Calculated properties

Experiment gives unstrained TiNi (austenite, Pm-3m) a band gap of 0 eV (metallic, no gap). When nitinol (TiNi) [P4/nmm] (+3% biaxial strain in the (001) plane) is calculated with r²SCAN, the calculated band gap Eg is 0.0 eV.